Simulation summary

CaMg₇Hg₈Cd₁₆Se₃₂ [P4̄2m, No. 111] / HSEsol / total magnetic moment per atom 0.0 μ_B/atom
Sr₇PbBi₂O₂ [I4/mmm, No. 139] / r2SCAN+rVV10 / total magnetic moment per atom 0.0 μ_B/atom
ZrGe₄O₁₀ [P1̄, No. 2] / hybrid DFT (HSE06) / total magnetic moment per atom 0.0 μ_B/atom
CdGaAsS [Pca2₁, No. 29] / r2SCAN+rVV10 / total magnetic moment per atom 0.0 μ_B/atom
Cu24TaP7Se16S16 [Cm] / r2SCANh / total magnetic moment per atom 0.0 μ_B/atom
Dy12Ge5S28 [P1] / r2SCAN+rVV10 (remark: 4f moments left out) / total magnetic moment per atom 0.0 μ_B/atom
InSb3Te6 [R-3m] / rev-vdW-DF2 / total magnetic moment per atom 0.0 μ_B/atom
Ag₂GeSeS₂ [Imm2, No. 44] / r2SCAN+rVV10 / total magnetic moment per atom 0.0 μ_B/atom
La12Ni6Ge [Im-3] / DFT (r2SCAN) / total magnetic moment per atom 0.0 μ_B/atom
Mn13Ge2 [C2/m] / DFT (r2SCAN) (remark: the magnetic order is undecided) / total magnetic moment per atom 0.0 μ_B/atom
Pt3P2S8 [P-3m1] / hybrid DFT (HSE06) / total magnetic moment per atom 0.0 μ_B/atom
Ca₃GeH₂ [Cmcm, No. 63] / DFT (r2SCAN) / total magnetic moment per atom 0.0 μ_B/atom
ordered HfAs₀.₅P₀.₅ [P6₃/mmc, No. 194] / DFT (r2SCAN) / total magnetic moment per atom 0.0 μ_B/atom
Ga₄SnO₈ [C2/m, No. 12] / DFT (r2SCAN) / total magnetic moment per atom 0.0 μ_B/atom
Sc₂PtGe [P2₁/m, No. 11] / DFT (r2SCAN) / total magnetic moment per atom 0.0 μ_B/atom
Dy₂Ir₃Al₉ [Cmcm, No. 63] / DFT (r2SCAN) (remark: 4f moments left out) / total magnetic moment per atom 0.0 μ_B/atom